Calculated properties

* CsCo2P2 (#139): DFT (PBEsol) single-crystal elastic constant C33 87.42 GPa, single-crystal elastic constant C44 37.36 GPa, polycrystalline Poisson's ratio ν (Hill average) 0.204, longitudinal acoustic velocity (polycrystalline average) 4.749 km s⁻¹, aggregate shear-wave velocity VS 2.896 km s⁻¹, Debye temperature from elastic constants 357.4 K
* Fr2ZnCdI6 (#164), constrained to the Fr2MgZnI6 lattice: r2SCAN meta-GGA theoretical minimum direct energy gap 2.434 eV